monoclinic In$_2$Sb$_2$Ga$_2$Te$_9$ [C2/m, No. 12]
functional: SOGGA
remark: doubtful: it includes the strain energy of another functional's geometry
formation enthalpy: -0.2 eV per atom

tetragonal Zr$_2$ZnIn [I4/mmm, No. 139]
functional: PET-OMat-S (machine-learned potential)
formation enthalpy: -0.3 eV per atom

Ti5CrRh4 [P4/mmm]
functional: MACE-MPA-0 (machine-learned potential)
formation enthalpy: -0.6 eV per atom

monoclinic TaNb$_2$Al$_9$ [C2/m, No. 12]
functional: MACE-MPA-0 (machine-learned potential)
formation enthalpy: -0.4 eV per atom

tetragonal YPd$_2$Si$_2$ [I4/mmm, No. 139]
functional: MS-PBEl
remark: doubtful: it includes the strain energy of another functional's geometry
formation enthalpy: -1.0 eV per atom

tetragonal Ba$_2$Ag$_3$GaAl$_4$ [P$\bar{4}$m2, No. 115]
functional: HSE06
formation enthalpy: -0.2 eV per atom

hexagonal CrIr$_2$ [P$\bar{6}$2m, No. 189]
functional: r2SCAN
remark: doubtful: it includes the strain energy of another functional's geometry
formation enthalpy: -0.1 eV per atom

monoclinic Co$_2$Au$_{10}$In$_3$Sn [Cm, No. 8]
functional: HSE06
remark: doubtful: it includes the strain energy of another functional's geometry
formation enthalpy: -0.1 eV per atom

hexagonal Au$_5$Al [P$\bar{6}$2m, No. 189]
functional: r2SCAN-L
remark: doubtful: it includes the strain energy of another functional's geometry
formation enthalpy: -0.1 eV per atom

Cd2HgTe3 [Imm2]
functional: r2SCAN+D3(BJ)-ATM
formation enthalpy: -0.4 eV per atom

Mo2Cr [P-3m1]
functional: r2SCAN
formation enthalpy: 0.2 eV per atom

rhombohedral V$_3$Mo$_3$Sb$_2$ [R32, No. 155]
functional: PBEsol
formation enthalpy: -0.2 eV per atom

tetragonal VFeGa [I4mm, No. 107]
functional: HSE06
remark: doubtful: it includes the strain energy of another functional's geometry
formation enthalpy: 0.2 eV per atom

Ru2Co4NiPtAl8 [I4/mmm]
functional: HSE06
formation enthalpy: -0.7 eV per atom

orthorhombic In$_3$S$_4$ [Cmmm, No. 65]
functional: PET-OMAD-S (machine-learned potential)
formation enthalpy: -0.6 eV per atom

Y3PdZn3Si2 [P-62m]
functional: LDA
remark: doubtful: it includes the strain energy of another functional's geometry
formation enthalpy: -0.7 eV per atom